{"compound": "LuAu4", "space_group": "I4/m", "method": "r2SCAN", "density [g/cm³]": 17.25, "energy above competing phases [meV/atom]": -27, "cohesive energy [eV/atom]": 4.22, "states at Fermi level [per eV per atom]": 0.27}